{"compound": "BiSbTe3", "space_group": "P2/m, #10", "system": "Re substituting for Sb, alloy with ordered site occupancies", "method": "r²SCAN+rVV10", "QTAIM charge of the Re atom with the defect in the +1 charge state [e]": 0.56, "QTAIM charge of the Re atom with the defect in the 0 charge state [e]": 0.44}